Q: What does r²SCAN give for In2Au8Cr (#71)?
A: The first-neighbor distance r(Cr–Au) is 2.72 Å, the first-neighbor distance r(Au–In) is 2.81 Å and the closest Au–Au contact distance is 2.84 Å.

Q: What does r²SCAN give for CrY6Ge2S14 (#1)?
A: The first-neighbor distance r(Ge–S) is 2.19 Å, the first-neighbor distance r(Cr–S) is 2.46 Å and the first-neighbor distance r(Y–S) is 2.68 Å.

Q: What does r²SCAN give for ScMn6Ge6 (Immm)?
A: The Sc 3d projected DOS at the Fermi level (states/eV per Sc atom) is 0.54, the Mn 3d projected DOS at the Fermi level (states/eV per Mn atom) is 0.55, the Ge 4s projected DOS at the Fermi level (states/eV per Ge atom) is 0.026 and the Ge 4p projected DOS at the Fermi level (states/eV per Ge atom) is 0.15.

Task: estimate the r2SCAN+U result for σ-nickel pyrophosphate.
Answer: conduction-band effective mass at 5° from [101] 7.5 m_e and conduction-band effective mass at 3° from [10−1] 18 m_e